We ran DFT (PBEsol) on BaCuSb in P63/mmc, No. 194 (+0.5% (10-10) biaxial strain) and found that its strain energy per atom is 0.379 meV/atom and its average in-plane stress (tensile positive) is 0.451 GPa. We ran SCAN0 on Rb3SbO4 in Imm2, No. 44 (constrained to the Cs3SbO4 lattice) and found that its calculated E_gap is 4.89 eV. When SrPt2Zn3 in P6/mmm, No. 191 is calculated with PET-OMat-S (machine-learned potential), the E_f is -0.62 eV atom⁻¹. We ran HSE03 on Tl4SSe in C2/m, No. 12 (-0.8% (010) biaxial strain) and found that its N(E) within ~0.2 eV of EF is 0.051 states/eV per atom. When NbW2Mo4 in I4mm, No. 107 is calculated with r2SCAN meta-GGA, the V/N is 16.1 Å³ per atom. When Gd4GeAsSe2 in P2/m, No. 10 is calculated with PET-OMat-S (machine-learned potential), the E_f is -1.60 eV atom⁻¹. We ran DFT (PBEsol) on Sr2SH2 in P-3m1, No. 164 and found that its extinction coefficient k at 193 nm is 1.447. When AgPd2Sn4 in R-3m, No. 166 (constrained to the AgCu2Sn4 lattice) is calculated with HSE06 hybrid DFT (remark: doubtful), the N(E) within ~0.2 eV of EF is 0.290 states/eV per atom. We ran MACE-MPA-0 (machine-learned potential) on Au2NiSn in P4/mmm, No. 123 (remark: without LO-TO splitting) and found that its highest-frequency Γ mode without LO–TO splitting is 173 1/cm. When MoMnCo6 in P-6m2, No. 187 is calculated with r2SCAN meta-GGA (remark: doubtful), the magnetization M is 1.25 μB per atom. We ran SevenNet-0+D3(BJ) (machine-learned potential) on MgCdHg2Se4 in R3m, No. 160 (R3m chemical order, 10% hetero-pairs) and found that its E_f is -0.53 eV atom⁻¹. We ran rVV10 on COSe in R3m, No. 160 (remark: doubtful) and found that its electron band mass is 1.27 m₀. When Mg2AuInS4 in I-42m, No. 121 ((001)-plane biaxial strain: +3%, cell clamped out of plane) is calculated with DFT (PBEsol), the electron band mass is 0.15 m₀. When PbH3Br in Cmc21, No. 36 is calculated with MACE-MPA-0+D3(BJ) (machine-learned potential) (remark: doubtful: it relaxed to a cell whose proportions differ from the given one's by over 8%), the bulk modulus B is 5 GPa. When Na2LaYSe4 in P2/m is calculated with SevenNet-0 (machine-learned potential), the polycrystalline shear modulus in the Voigt-Reuss-Hill approximation is 17.39 GPa, the modulus of elasticity (Hill average) is 44.54 GPa, the νH is 0.281, the isotropic aggregate VP is 3.588 km/s, the transverse wave speed cT in a polycrystalline solid is 1.980 km/s and the Debye characteristic temperature from elastic data is 217.4 K. When C6H14P4O4Te2 in P-1, No. 2 (+2.4% (001) biaxial strain) is calculated with optB88-vdW, the calculated lowest direct bandgap is 0.726 eV.